When NaRuO₃ in C2/m is calculated with r2SCAN+rVV10, the formation energy is -1.36 eV per atom.